How well do first-principles methods describe BaMnS2 (Pnma)?

Density. Calculations give 4.26 g/cm³ with r²SCAN+rVV10 and 4.19 g/cm³ with r2SCAN. In the lab it is 4.19 g/cm³ (SrZnO2 type, X-ray diffraction) and 4.11 g/cm³ (SrZnO2 type, pycnometry).